compound & symmetry & system & method & remark & result \\
\hline
NiZnGa4 & I4/mcm & (110) surface & RPBE & relaxed again to a volume 8% larger than its try's & adsorption energy of CO by RPBE -0.74 eV; adsorption energy of COOH by RPBE -0.28 eV; adsorption energy of CO less that of COOH by RPBE -0.46 eV \\
orthorhombic Ca1 Ga4 Ni1(112) surface & Cmcm, #63 & - & RPBE & - & adsorption energy of CO by RPBE -1.39 eV \\
rhombohedral Ag1 Se8 Sn4(0001) surface & R-3m, #166 & - & RPBE & relaxed again to a c axis 8% longer than its try's & adsorption energy of CO by RPBE -0.50 eV; adsorption energy of COOH by RPBE 0.48 eV; adsorption energy of CO less that of COOH by RPBE -0.98 eV \\
hexagonal Mo1 Ru3(0001) surface & P-6m2, #187 & - & RPBE & - & adsorption energy of CO by RPBE -1.642 eV \\
TlSe-type In0.5Ga0.5Te(110) surface & I4/mcm, #140 & - & RPBE & relaxed again to a volume 13% larger than its try's & adsorption energy of CO by RPBE -0.02 eV; adsorption energy of COOH by RPBE 0.69 eV; adsorption energy of CO less that of COOH by RPBE -0.71 eV \\
TmRh4Ge2 & Pnma & (001) surface, slab: large & RPBE & - & adsorption energy of CO by RPBE -1.781 eV \\
tetragonal Cu4 Sn1(121) surface & I4/m, #87 & - & RPBE & - & adsorption energy of CO by RPBE -0.44 eV \\
hexagonal C2 Ga1 Hf3(0001) surface & P63/mmc, #194 & - & RPBE & - & adsorption energy of CO by RPBE -2.539 eV \\